alpha-alumina, Ir_Al center, charge +3, spin 3/2, about C3 symmetry
functional: r2SCAN on HSE06 geometries
combined contribution of all aluminum atoms to the net spin magnetisation: 0.04 electrons
combined contribution of all iridium atoms to the net spin magnetisation: 1.44 electrons
combined contribution of all oxygen atoms to the net spin magnetisation: 1.52 electrons